DFT results

With HSEsol, Reuss's bound, as under hydrostatic pressure, we obtain for PbBi2S4 (Pnma) a bulk modulus K of 25 GPa. In experiments on it, the bulk modulus is 43.9 GPa (galenobismutite, single crystal, single-crystal X-ray diffraction).
Calculations on ScAlO3 perovskite (Pnma) with DFT (PBEsol) yield a bulk modulus K of 219 GPa. In experiments on it, the bulk modulus is 218 GPa (GdFeO3-type perovskite, isothermal, from high-pressure compression).